DFT results

Task: estimate the GGA-PBEsol result for Fe₂NiSn [P4/mmm] (cell parameters taken from Ir₂NiSn).
Answer: DOS within ~0.2 eV of EF 1.042 states/eV per atom, mean carrier speed at the Fermi energy 2.450 10⁵ m/s, spin polarisation in the vicinity of the Fermi level -40.12 % and highest spin moment of any atom 2.580 Bohr magnetons

Q: What does HSE give for Al₂S₃Se₃Zr₂ [Pm] (cell parameters taken from Sc₂Zr₂Se₃S₃)?
A: The DOS within ~0.2 eV of EF is 0.233 states/eV per atom.

Task: estimate the GGA-PBEsol result for Fe₃MoTe₄ [P4̄3m].
Answer: DOS within ~0.2 eV of EF 1.175 states/eV per atom, spin polarisation in the vicinity of the Fermi level -83.17 % and highest spin moment of any atom 2.545 Bohr magnetons

Q: What does BEEF-vdW give for Au₃CrPt₄ [I4/mmm] (cell parameters taken from CrPt₄Cu₃)?
A: The DOS within ~0.2 eV of EF is 0.594 states/eV per atom, the spin polarisation in the vicinity of the Fermi level is 31.83 % and the highest spin moment of any atom is 2.430 Bohr magnetons.

Task: estimate the GGA-PBEsol result for CGe [P4̄m2] (remark: doubtful: it relaxed to a cell whose proportions differ from the given one's by over 8%).
Answer: DOS within ~0.2 eV of EF 0.386 states/eV per atom

Task: estimate the AM05 result for Al₃TaTi₂ [Cmmm] (uniaxial [100] strain of -3.6%).
Answer: DOS within ~0.2 eV of EF 0.704 states/eV per atom

Task: estimate the GGA-PBEsol result for B₂CPt₂Y [I4/mmm] (uniaxial [001] strain of +1%).
Answer: DOS within ~0.2 eV of EF 0.365 states/eV per atom, strain energy 1.252 meV per atom and axial stress under uniaxial loading (tensile positive) 3.173 GPa

Task: estimate the r2SCAN+D3(BJ) result for In₃Se₄ [R3̄m] (under 2 GPa pressure).
Answer: DOS within ~0.2 eV of EF 0.152 states/eV per atom

Task: estimate the DFT-LDA result for Hf₂Se₄Te₂Zr [Cm] (under 8 GPa pressure).
Answer: DOS within ~0.2 eV of EF 0.247 states/eV per atom

Q: What does OFR2 give for BPt₆Zr₂ [Fm3̄m] (cell parameters taken from V₂Pt₆B)?
A: The DOS within ~0.2 eV of EF is 1.085 states/eV per atom.

Q: What does DFT-LDA give for Al₃Cu₂Ni [P4/mmm] (cell parameters taken from Ru₂NiAl₃)?
A: The DOS within ~0.2 eV of EF is 0.213 states/eV per atom.

Q: What does v2-sregTM give for Cu₂ScSi₂ [I4/mmm] (under 16 GPa pressure)?
A: The DOS within ~0.2 eV of EF is 0.219 states/eV per atom.